DFT results

At the PET-OMat-S (machine-learned potential) level, SbGa2PAs2 in Imm2 shows a frequency of the lowest Γ-point optical mode (negative values denote imaginary frequencies) of 55.93 1/cm. According to r2SCAN+D3(BJ), MgZnSn$_2$O$_6$ in R3, No. 146 ((0001)-plane biaxial strain: -1.5%) has a conduction-band effective mass of 0.27 m_0. At the HSE06@PBE level, Na$_6$S$_5$O in P31m, No. 157 ((0001)-plane biaxial strain: +3.6%) shows a calculated energy gap of 2.14 eV. At the PBE level, an atomically thin sheet of ReMoO$_6$ shows a mean nearest-neighbour (NN) spacing of 1.812 Å, a z$_{max}$ − z$_{min}$ of the atomic positions of 6.318 Å, an a of 3.760 Å, a b of 3.783 Å and a ⟨d⟩ from the Re site to its 5 NNs of 1.870 Å. At the PBEsol level, BaZrNi$_8$Sn$_2$ in Cmmm, No. 65 (remark: doubtful: it includes the strain energy of another functional's geometry) shows a formation enthalpy of -0.07 eV per atom. According to PET-OMAD-S (machine-learned potential), Ga$_4$InP$_3$As$_2$ in Cm, No. 8 has a Debye temperature (elastic) of 328.9 K. According to PET-OMat-S (machine-learned potential), WMoN2 in P-6m2 (-1.2% biaxial strain in the (0001) plane) has a V/N of 10.0 Å3/atom. At the PBEsol level, W$_4$MoN$_5$ in P$\bar{6}$m2, No. 187 ((0001)-plane biaxial strain: +1.6%) shows a lattice strain perpendicular to the (0001) planes of -1.221 %. At the PBE level, a sheet of Sb4S3Te3 (+0.5% biaxial strain in its plane) shows a conduction-band effective mass of 0.15 m_0. According to PBE, Li$_4$Cl$_3$Br in C2/m, No. 12 ((001)-plane biaxial strain: +3%) has a calculated energy gap of 5.49 eV. At the PBEsol level, wüstite (iron(II) oxide) ((001)-plane biaxial strain: +1%, cell clamped out of plane) shows a net magnetic moment μ of 2.00 μB per atom. According to HSE06, cubic perovskite barium ruthenate in Pm$\bar{3}$m, No. 221 (remark: doubtful) has a largest single-site spin moment (m$_{max}$) of 1.103 μ_B.